Simulation summary

HSE06 hybrid DFT gives hexagonal Hg2NBr a computed min. direct gap of 2.47 eV, a computed band gap including spin-orbit coupling of 2.11 eV and a computed SOC-corrected minimum direct gap of 2.39 eV.
HSE06 hybrid DFT gives Mg2CoN2 (C2/m) a computed min. direct gap of 2.33 eV.
HSE06 hybrid DFT predicts that BaAg2GeSeS3 (P1, #1) has a computed min. direct gap of 1.54 eV and a computed band gap including spin-orbit coupling of 1.45 eV.
HSE06 hybrid DFT predicts that C14H12F2N2O3 (P-1, #2) has a computed min. direct gap of 4.16 eV and a computed band gap including spin-orbit coupling of 4.15 eV.
HSE06 hybrid DFT gives KMnScS3 (Cmcm, #63) a computed min. direct gap of 2.81 eV.
HSE06 hybrid DFT predicts that Co3O3(PO4) (R3m, #160) has a computed min. direct gap of 2.92 eV.
HSE06 hybrid DFT predicts that K2TlVCl6 (P-1, #2) has a computed min. direct gap of 2.88 eV and a computed band gap including spin-orbit coupling of 2.77 eV.
HSE06 hybrid DFT predicts that YAuSe2 (Pmn21, #31) has a computed min. direct gap of 2.16 eV, a computed band gap including spin-orbit coupling of 1.70 eV and a computed SOC-corrected minimum direct gap of 1.90 eV.
r2SCAN meta-GGA gives RbNa2AsO4 (I-42m) a computed min. direct gap of 4.42 eV.
In the lab, LiAlB14 (Imma) shows a band gap of 1.82 eV (orthorhombic, single crystal, 300 K, indirect, optical absorption). HSE06 hybrid DFT gives LiAlB14 (Imma, #74) a computed min. direct gap of 2.54 eV and a computed band gap including spin-orbit coupling of 1.91 eV.
HSE06 hybrid DFT gives Cs2RbCmF6 (Fm-3m) a computed min. direct gap of 5.52 eV and a computed band gap including spin-orbit coupling of 4.74 eV.
r2SCAN meta-GGA gives K3Li2AuF9 (C2/m, #12) a computed min. direct gap of 0.70 eV and a computed band gap including spin-orbit coupling of 0.62 eV.